Relaxed structures from a DFT study of one impact of a neutral 50 eV Ar atom on bare α-quartz SiO2(0001), closed by siloxane bridges; incident along the normal, aimed at a point 0.1 Å from the highest Si atom, on a line that passes 1.57 Å from O at the top and 1.51 Å from O 0.1 Å below the top

They can include metastable forms, forms that only their symmetry keeps from distorting, and reference structures, such as a clean host or a free molecule. Many lattices were held, and may come from another functional. Learned potentials proposed many of the starting structures, and made any amorphous part.

A slab after an impact (14 H, 77 O and 35 Si atoms), relaxed in r2SCAN with the first 49 atoms held:
126
Lattice="6.4392 11.153 0 -12.8784 0 0 0 0 21.9" pbc="T T F"
O -7.98 0.035 2
H 0.004 0.703 2.009
O 0.299 1.628 2
H -4.596 2.296 2.009
O -4.301 3.221 2
H -9.195 3.89 2.009
O -8.9 4.815 2
H -0.916 5.483 2.009
O -0.621 6.408 2
H -5.515 7.076 2.009
O -5.221 8.001 2
H 2.764 8.669 2.009
O 3.058 9.595 2
H -1.836 10.263 2.009
H -6.244 0.006 2.192
H -10.844 1.599 2.192
H -2.565 3.192 2.192
H -7.164 4.786 2.192
H 1.115 6.379 2.192
H -3.485 7.972 2.192
H 4.794 9.565 2.192
O -5.337 0.274 2.441
O -9.937 1.867 2.441
O -1.658 3.46 2.441
O -6.257 5.053 2.441
O 2.022 6.647 2.441
O -2.578 8.24 2.441
O -7.177 9.833 2.441
Si -8.772 0.968 3.098
Si -0.493 2.562 3.098
Si -5.092 4.155 3.098
Si 3.186 5.748 3.098
Si -1.413 7.341 3.098
Si -6.012 8.935 3.098
Si 2.267 10.528 3.098
O -3.202 0.513 3.697
O -7.801 2.107 3.697
O 0.478 3.7 3.697
O -4.122 5.293 3.697
O -8.721 6.887 3.697
O -0.442 8.48 3.697
O -5.042 10.073 3.697
O -0.869 1.538 4.291
O -5.468 3.131 4.291
O -10.068 4.724 4.291
O -1.789 6.317 4.291
O -6.388 7.911 4.291
O 1.891 9.504 4.291
O -2.709 11.097 4.291
Si -2.154 0.758 4.881
Si -6.751 2.345 4.897
Si 1.528 3.943 4.938
Si -3.151 5.707 4.91
Si -7.706 7.184 4.93
Si 0.637 8.718 4.891
Si -4.097 10.527 4.977
O -6.279 0.92 5.482
O 1.348 7.401 5.47
O -3.095 1.734 5.736
O -10.927 2.606 5.676
O -7.405 5.783 5.675
O -2.823 4.364 5.78
O -3.594 9.238 5.823
O -3.897 6.695 5.928
O 4.587 10.682 5.873
O -11.327 0.28 6.047
O 0.868 4.958 6.039
O -7.29 3.256 6.099
O 4.537 8.133 6.074
O -0.033 9.555 6.1
Si -3.401 3.061 6.458
Si 1.247 6.371 6.687
Si -0.027 11.048 6.706
Si -7.306 4.683 6.849
Si -3.721 8.022 6.841
Si -11.545 1.665 6.976
O -0.118 2.662 7.044
Si 4.449 9.474 6.955
O -4.78 2.992 7.315
O -7.831 0.127 7.558
O 2.55 6.271 7.675
O 0.084 6.895 7.692
O -5.254 0.142 7.777
O -6.039 5.21 7.753
O -2.39 7.911 7.765
O -4.938 8.135 7.912
O 3.092 9.392 7.874
O -2.585 2.859 7.979
O -8.448 4.423 7.964
O -10.377 2.204 8.061
O -7.282 9.637 8.078
O -12.281 0.723 8.274
Si -0.954 3.244 8.258
O -1.215 4.81 8.398
Si -4.068 2.977 8.8
Si -0.347 6.022 8.987
Si -1.461 11.052 9.177
Si -5.718 5.169 9.345
Si 2.353 6.256 9.305
Si -2.076 8.165 9.344
Si -5.183 0.392 9.383
Si -4.944 8.051 9.54
Si 2.864 9.132 9.48
O -1.201 9.498 9.529
Si -10.063 1.814 9.598
Si -8.44 4.321 9.584
O -4.307 4.352 9.557
O -9.306 0.386 9.731
Si 0.18 1.23 9.738
O -4.281 1.708 9.711
O -0.687 2.618 9.7
O 0.995 5.434 9.693
Si 5.618 9.785 9.702
O 2.075 7.771 9.775
O -6.678 0.696 9.907
O -5.507 6.608 9.978
O -1.238 6.929 9.961
O -6.906 4.391 10.12
O -9.269 5.626 10.087
O -3.468 8.28 10.145
O 1.973 10.319 10.117
O -9.097 2.982 10.168
O 4.287 9.041 10.244
O -5.902 9.122 10.232
O -0.826 0.12 10.344
O -11.36 1.624 10.565
